First-principles data

We ran GGA-PBE on Be₃N₂ (beryllium nitride) (R3̄c, rhombohedral) and found that its mass density is 2.72 g cm⁻³, its decomposition energy ΔEd (compound minus competing phases) is 210 meV/atom and its cohesive energy per atom is 5.19 eV/atom. Experiment gives Be3N2 (cubic, Ia-3) a density of 2.71 g/cm³. When BiScSe₃ (bismuth scandium selenide) (P2/m, monoclinic) is calculated with HSE06, the computed energy gap is 1.39 eV. When BaTiFeAs2 (P3m1) is calculated with r²SCAN (remark: the magnetic order is undecided), the largest local moment is 3.02 μB, the saturation magnetisation μ_0M_s is 0.20 T, the absolute value of the spin polarization at EF is 64 % and the energy advantage of parallel spin alignment over the best alternative arrangement is 1 meV per magnetic atom. When defect chalcopyrite Ga₂ZnS₄ is calculated with r²SCAN, the mass density is 3.77 g cm⁻³, the decomposition energy ΔEd (compound minus competing phases) is -30 meV/atom and the cohesive energy per atom is 3.60 eV/atom. Experiment gives Ga2ZnS4 (I-4) a density of 3.8 g/cm³ (defect chalcopyrite, structure uncertain). We ran HSE06 on TiTeI (C2/m) and found that its total magnetic moment per atom is 0.33 μB per atom. We ran r²SCAN on intermetallic Nb₂VRe (Fm3̄m, cubic) and found that its mass density is 11.00 g cm⁻³, its cohesive energy per atom is 6.49 eV/atom and its D(EF) is 0.77 per eV per atom. We ran r²SCAN on NaMn₃ZnAs₃ (sodium manganese zinc arsenide) (R3̄m, rhombohedral) (remark: the magnetic order is undecided) and found that its largest local moment is 4.35 μB, its saturation magnetisation μ_0M_s is 0.00 T, its absolute value of the spin polarization at EF is 4 % and its energy advantage of parallel spin alignment over the best alternative arrangement is -265 meV per magnetic atom. We ran r²SCAN on Ba₂VO₄ (barium vanadium oxide) (I4/mmm, tetragonal) and found that its computed direct gap Eg^dir is 0.74 eV.